* monoclinic C1 Hf1 N1 Zr1 (P2$_1$/m): PBEsol density 10.19 g/cm3, mean nearest-neighbour distance 2.278 Å
* Ti2CoCuSn2 (P3m1): PBEsol density 7.683 g/cm3, mean nearest-neighbour distance 2.552 Å, a 4.213 Å, cell length c 6.406 Å, mean radius of the first coordination shell around the titanium site 2.911 Å
* monoclinic Au1 In2 Sb3 (Cm), chemically ordered, P1: PBEsol density 6.734 g/cm3, mean nearest-neighbour distance 2.720 Å, a 7.831 Å, lattice constant b 13.48 Å, cell length c 7.876 Å, lattice angle β of the conventional cell 110.0 °
* tetragonal Al1 Pt1 Ti1 W1 (P4mm): PBEsol density 12.52 g/cm3, mean nearest-neighbour distance 2.676 Å, a 3.169 Å, cell length c 5.996 Å, mean bond length between the W site and its 14 nearest neighbours 2.870 Å
* cubic C4 V1 Zr3 (Pm$\bar{3}$m), -1% biaxial strain parallel to (110): r2SCAN density 6.465 g/cm3, mean nearest-neighbour distance 2.276 Å, min. Zr–1NN distance 2.276 Å, longest center-to-vertex distance in the Zr coordination polyhedron 2.293 Å, lattice strain Δd/d$_0$ of the (110) planes 0.520 %
* Pd2SiGe (Pmc21): PBE density 8.227 g/cm3, mean nearest-neighbour distance 2.480 Å, a 3.548 Å, lattice constant b 6.254 Å, cell length c 5.705 Å, mean bond length between the Pd site and its 10 nearest neighbours 2.723 Å
* trigonal Cd1 Hg2 S3 (P3m1): PBEsol density 6.682 g/cm3, mean nearest-neighbour distance 2.538 Å, a 4.153 Å, cell length c 10.15 Å, mean bond length between the S site and its 4 nearest neighbours 2.541 Å
* hexagonal Al1 B1 Sb2 (P$\bar{6}$m2): PBE+D3(BJ) density 4.010 g/cm3, mean nearest-neighbour distance 2.393 Å, a 4.145 Å, mean bond length between the Sb site and its 3 nearest neighbours 2.393 Å
* O3-sodium cobalt oxide: PBEsol density 5.099 g/cm3, mean nearest-neighbour distance 2.023 Å, a 2.890 Å, cell length c 15.38 Å, mean bond length between the Co site and its 6 nearest neighbours 1.925 Å [expt.: a = 2.88, c = 15.58 Å (rhombohedral, ABCABC oxygen packing, powder)]
* tetragonal As3 Mn2 Sr2 Zn1 (I4mm): PBEsol (remark: not the ground state) density 5.567 g/cm3, mean nearest-neighbour distance 2.699 Å, a 3.953 Å, cell length c 21.96 Å, mean radius of the first coordination shell around the arsenic site 2.861 Å
* TaTiCrC (P-3m1): LDA density 9.820 g/cm3, mean nearest-neighbour distance 2.250 Å, a 2.987 Å, cell length c 12.82 Å, mean bond length between the Ti site and its 3 nearest neighbours 2.107 Å
* 4H-ZnS (P63mc), started as P63mc (form 2): PBEsol density 4.220 g/cm3, mean nearest-neighbour distance 2.317 Å, a 3.781 Å, cell length c 12.38 Å, closest interatomic contact involving zinc 2.316 Å [expt.: a = 3.82, c = 12.48 Å (4H); ZnS (phase not stated): density = 4.08 g/cm³ (CVD material)]
* rhombohedral Al2 B2 Ga1 N5 (R3m), ordered, space group R3m, 12% unlike pairs: PBEsol density 4.054 g/cm3, mean nearest-neighbour distance 1.694 Å, a 2.917 Å, cell length c 71.84 Å
* cubic Ba1 Hf1 Nb1 O6 Sr1 (F$\bar{4}$3m): PBE density 6.957 g/cm3, mean nearest-neighbour distance 2.222 Å, a 8.270 Å, mean bond length between the Nb site and its 6 nearest neighbours 2.040 Å
* PtSSe (Cm), Cm order: PBE+D3(BJ) density 9.077 g/cm3, mean nearest-neighbour distance 2.437 Å, a 9.589 Å, lattice constant b 7.343 Å, cell length c 7.960 Å, lattice angle β of the conventional cell 126.9 °
* Rb2ZrWCl6 (P-3m1): PBE density 3.980 g/cm3, mean nearest-neighbour distance 2.741 Å, a 7.725 Å, cell length c 5.318 Å, mean bond length between the Rb site and its 12 nearest neighbours 3.666 Å